GLLB-SC run on ordered W₀.₂Mo₀.₈S₂ (space group Cm), +3% biaxial strain in the (100) plane finished: hole mass (harmonic mean over directions) = 0.695 m_e
PBE run on LuYAl2O6 (space group P4/mmm) finished: hole mass (harmonic mean over directions) = 0.756 m_e
r2SCAN run on ordered In₀.₅Ga₀.₅Se, isolated sheet, -1.5% biaxial strain in its plane finished: hole mass (harmonic mean over directions) = 0.339 m_e, energy relative to the unstrained cell = 4.308 meV/atom, mean in-plane stress, positive in tension = -1.338 N/m
PBE+D3(BJ) run on cuprite cuprous oxide, +3% shear strain between [001] and [110] (remark: doubtful) finished: hole mass (harmonic mean over directions) = 0.478 m_e; vs experiment: unstrained Cu2O (Pn-3m): hole mass 0.58 m_e (cyclotron resonance)
LDA run on alpha-PbO (space group P4/nmm) finished: hole mass (harmonic mean over directions) = 1.996 m_e
PBE+D3(BJ) run on CaCl₂Cs₂H₂ (space group P4/mmm), on the lattice of Rb2CaH2Cl2 finished: hole mass (harmonic mean over directions) = 2.496 m_e
r2SCAN run on Cl₆Cs₂InLi (space group R3̄m), +1.6% biaxial strain in the (0001) plane finished: hole mass (harmonic mean over directions) = 1.819 m_e, energy relative to the unstrained cell = 1.509 meV/atom, mean in-plane stress, positive in tension = 0.614 GPa
PBE run on GeN₄Si₂ (space group Pm), -0.8% biaxial strain in the (100) plane (remark: doubtful) finished: hole mass (harmonic mean over directions) = 1.279 m_e
optB88-vdW run on AlB₂N₃ (space group Cmc2₁), at 16 GPa (remark: doubtful) finished: hole mass (harmonic mean over directions) = 1.223 m_e
PBE run on RbLiSr2Cl6 (space group P4/mmm), at 3 GPa (remark: doubtful) finished: hole mass (harmonic mean over directions) = 2.483 m_e
PBE run on Sc5GaN6 (space group C2/m), +1.5% shear strain between [001] and [010] (remark: doubtful: the gap is so narrow that the bands may be inverted) finished: hole mass (harmonic mean over directions) = 0.358 m_e
r2SCAN run on ordered Ga₀.₂₅Al₀.₇₅As (space group Cm) finished: hole mass (harmonic mean over directions) = 0.275 m_e